We ran r2SCAN+rVV10 on an isolated slab with 8 metal-atom layers built from bulk ferroelectric Pca21 Hf₀.₅Zr₀.₅O₂ in the (101) orientation (c-axis polarization, alternating hafnium and zirconium planes, H₂O uptake of 3 per 37 Å² per side) (remark: not checked against measurements) and found that its energy of the crystal that it was cut from relative to the bulk monoclinic (P21/c) phase is 38.7 meV per cation. When a freestanding (110)-oriented tetragonal HfO₂ (P42/nmc) thin film with a thickness of 2 cation layers (indices referred to a 3.6 × 3.6 × 5.2 Å cell, in-plane lattice parameters optimized, as-cut areas used, clean surfaces, symmetry-constrained) is calculated with LDA on r2SCAN+rVV10 geometries (remark: not checked against measurements), the energy of the crystal that it was cut from relative to the bulk monoclinic (P21/c) phase is 114.6 meV per cation. When a free-standing (011) film of 8 cation layers cut from polar orthorhombic (Pca21) ZrO2 (polar axis c, with 2 × (F⁻ added on the positive face and O replaced by F on the negative face) per 38 Å² cell) is calculated with HSE06 on r2SCAN+rVV10 geometries (remark: not checked against measurements), the energy of the crystal that it was cut from relative to the bulk monoclinic (P21/c) phase is 62.7 meV per cation.